1. ilmenite-type BiAgO3, uniaxially strained by +2.4% along [0001]: r2SCAN meta-GGA N(E) within ~0.2 eV of E_F 0.590 states/eV per atom, energy relative to the unstrained structure 1.279 meV atom⁻¹, axial stress under uniaxial loading (tensile positive) 1.246 GPa
2. NiPtCo2 (Cmmm): GGA-PBE net spin moment 1.14 Bohr magnetons per atom